First-principles data

Q: What does DFT (r2SCAN) give for the (130) surface of ScZr₂C₂N [Immm, no. 71]?
A: The electron work function is 3.7 eV.